Calculated properties

compound & symmetry & case & functional & remark & result \\
\hline
TaAu5 & Amm2 & (010) surface, 8.4 Å film & DFT (PBEsol) & doubtful: the cells may differ in a second way, such as a distortion that only some of them made, so their differences needn't come from the stated change & mean distance to the nearest neighbour 2.690 Å; distance between the film's outermost nuclei 9.005 Å; shortest distance between two atoms 2.554 Å \\
CsZn4P3 & P4/mmm & - & hybrid DFT (HSE06) & - & theoretical widest gap near the Fermi level 0.888 eV; theoretical gap between filled and empty levels 0.888 eV \\
HfTa2TiSe8 & Cm & sheet, 2 layers & r2SCAN+SOC & - & work function 5.1 eV \\
melilite-type Ca₂ZnSi₂O₇ & - & substitutional bismuth on the zinc site, 1 of 4 replaced & OFR2 & doubtful: it includes the strain energy of another functional's geometry & substitution energy 3.9 eV \\
tetragonal MnSi₂(001) slab & I4/mmm & 7.3 Å slab & LDA (VWN) & doubtful: it includes the strain energy of another functional's geometry & surface energy 2.4 J/m2 \\
monazite-type LaAsO4 & P21/c & Si substituting for As, 1 in 4 & BEEF-vdW & - & net spin moment of the cell 1 μB; largest spin moment on one atom 0.518 μB \\
tetragonal Ti₅AlSb₂(101) slab & I4/mcm & 6.9 Å slab & HISS & - & density of states within about 0.2 eV of the Fermi level 0.460 states/eV per atom \\
Ti6Rh8NiPd & I4/mmm & - & DFT (PBEsol) & - & energy of mixing from Ti3Rh4Pd and Ti3Rh4Ni in the P4/mmm structure -3.451 meV/atom \\
3R delafossite YCuO₂ & - & substitutional cadmium on the copper site, 1 of 7 replaced & r2SCAN+rVV10 & - & substitution energy 1.1 eV \\
orthorhombic V₁₂CuGe₃ & Pmmm & - & DFT (r2SCAN) & - & lattice constant a 4.723 Å; lattice constant b 4.733 Å; lattice constant c 9.419 Å \\
InAl2B3N6 & Cm & neutral B interstitial, 36-atom cell, from the pure elements & hybrid DFT (HSE06) & doubtful: it includes the strain energy of another functional's geometry & defect formation energy 2.2 eV \\
GaAlN2 & - & (010) film, about 8 Å thick, with In for the outermost Ga & HSEsol & - & theoretical band gap 2.4 eV \\
AgZn2AlTe4 & I-42m & - & TPSS & - & theoretical widest gap near the Fermi level 1.276 eV; theoretical gap between filled and empty levels 1.276 eV \\
rhombohedral Ru₂Ni₃Cu₂(11-20) slab & R-3m & 5.2 Å slab & DFT (PBEsol) & - & work function 4.5 eV \\
orthorhombic Mg₃SSe₂(010) slab & Immm & 10.7 Å slab & BEEF-vdW & doubtful: it includes the strain energy of another functional's geometry & surface energy 0.4 J/m2 \\
cubic Sc₆Ga₂O & Fm-3m & - & SevenNet-0 (machine-learned potential) & - & energy of formation -1.0 eV/atom \\
Ti3SnC & Pm-3m & - & DFT (r2SCAN) & - & bulk modulus 159 GPa \\
NiCu4Al2 & R3m & - & DFT (LDA) & doubtful: it includes the strain energy of another functional's geometry & energy of formation -0.1 eV/atom \\
Mg13Mn & C2/m & (100) surface, 12.3 Å film & DFT (r2SCAN) & not the ground state & mean distance to the nearest neighbour 2.957 Å; distance between the film's outermost nuclei 11.37 Å; shortest distance between two atoms 2.867 Å \\
orthorhombic Zr₆IrCu₅(010) slab & Cmmm & 13.6 Å slab & DFT (PBEsol) & - & density of states within about 0.2 eV of the Fermi level 0.979 states/eV per atom \\
monoclinic Sc₃GaAl₄N₈ & Cm & neutral copper interstitial defect, vs. pure elements, 32 atoms/cell & MS1 & doubtful: it includes the strain energy of another functional's geometry & defect formation energy 5.2 eV \\
tetragonal Pb₃Sn₂SeTe₄(001) slab & I4/mmm & 15.8 Å slab & DFT (r2SCAN) & - & ionization energy 4.0 eV \\
orthorhombic ZnVAlO₄ & Imma & neutral antisite aluminum on the zinc sublattice, vs. pure elements, 28 atoms/cell & SOGGA & doubtful: it includes the strain energy of another functional's geometry & defect formation energy -2.1 eV \\
tetragonal TaW₅Au₂ & P-4m2 & - & DFT (r2SCAN) & - & density 19.06 g/cm³; mean distance to the nearest neighbour 2.604 Å; lattice constant a 5.067 Å; lattice constant c 5.070 Å; mean distance from W to its 14 nearest neighbours 2.944 Å; mean distance from Ta to its 14 nearest neighbours 2.951 Å \\